Computed values

Formula	Space group	System	experiment	Functional	Result
monoclinic ordered Mg0.5Zn0.5SnO2	Pm	-	-	MACE-MPA-0 (machine-learned potential)	lowest optical-branch frequency at the BZ center (negative for an imaginary mode) 39.66 cm⁻¹
monoclinic ordered PbHgS0.5Se1.5	Pm	-	-	GGA-PBE	harmonic average of the effective mass of holes over crystal directions 0.629 m_e
In3AlGaAs5	Cm	-	-	PET-MAD-S 1.6 (machine-learned potential)	volume 26.1 Å³ per atom
orthorhombic Si2CSn	Pmm2	P = 5 GPa	-	PET-OMat-S (machine-learned potential)	volume 17.0 Å³ per atom
tetragonal ordered Mg0.2Zn0.8O	I-4m2	-	-	GGA-PBEsol	a-axis lattice constant 3.235 angstrom; c-axis length 22.64 angstrom; density ρ 5.128 g/cm3; mean nearest-neighbour distance 1.972 angstrom
orthorhombic MnFePtNi	Pmmm	under biaxial strain of +0.5% in the (001) plane	-	GGA-PBE	magnetic moment 1.79 Bohr magnetons per atom
Y3Ga2Al3N8	Pm	-	-	r2SCAN meta-GGA	volume 13.2 Å³ per atom
tetragonal ordered Cd0.5Mg0.5Te	P4/mmm	-	-	GGA-PBEsol	density of electronic states g(E) within roughly 0.2 eV on either side of the Fermi level 0.265 states/eV per atom; ⟨v_F⟩ 4.290 10⁵ m/s
trigonal InVCSn	P3m1	-	-	PET-OMat-S (machine-learned potential)	lowest optical-branch frequency at the BZ center (negative for an imaginary mode) 50.12 cm⁻¹
monoclinic ZnSnO3	C2/m	-	ZnSnO3 (phase not stated): band gap 3.5 eV (1e+20 carriers per cm³)	PBE0@PBE	calculated E_gap 3.07 eV
MgSnO2	Imma	+1.5% uniaxial strain along [010], other dimensions held	-	SevenNet-l3i5+D3(BJ) (machine-learned potential)	E(ε) − E(0) 2.194 meV atom⁻¹; tension-positive uniaxial stress 2.796 GPa
In2AlAs3	I-4m2	-	-	GGA-PBE	lowest optical-branch frequency at the BZ center (negative for an imaginary mode) 51.07 cm⁻¹
tetragonal KLaHf2O6	I-42m	uniaxial [001] strain of +3%, laterally clamped	-	GGA-PBEsol	lowest optical-branch frequency at the BZ center (negative for an imaginary mode) -79.25 cm⁻¹
monoclinic Ta2Nb2TiC5	Cm	under biaxial strain of -1.2% in the (010) plane	-	GGA-PBE	density of electronic states g(E) within roughly 0.2 eV on either side of the Fermi level 0.311 states/eV per atom; E(ε) − E(0) 6.693 meV atom⁻¹; average of the two in-plane principal stresses (tension taken as positive) -8.015 GPa
β-Si3N4	P63/m	+2.25% biaxial strain in the (0001) plane, other dimensions held	unstrained Si3N4 (amorphous): band gap 5.0 eV (approximate value)	HSE06@PBE	calculated E_gap 5.70 eV
trigonal ordered Sn0.25Ge0.75	P3m1	-	-	HSE06 hybrid DFT	calculated E_gap 0.00 eV